Calculated properties

| Compound | Case | Functional | Remark | E_ads of both molecules co-adsorbed before reaction, negative when bound [eV] | Energy of reaction ΔEr at the most favourable site studied (reactants and products both separated) [eV] | Reaction energy ΔEr before product desorption, referenced to the separated reactants [eV] |
|---|---|---|---|---|---|---|
| β-Si3N4(0001) with NH2 at 6.0 × 10¹⁴ cm⁻² and NH at 6.0 × 10¹⁴ cm⁻² | reaction N-GaEt2* + NH3 + NH3 → N-GaEt(NH2)* + C2H6 + NH3 (co-reactant's ligand exchange; following N-H* + GaEt3 → N-GaEt2* + C2H6; the grafted Ga is bonded to one N and one NH2 of the surface), cell area 1.50 nm² | HSE06-D3(BJ)//r²SCAN+rVV10 | not checked against measurements | -0.81 | -0.79 | -0.84 |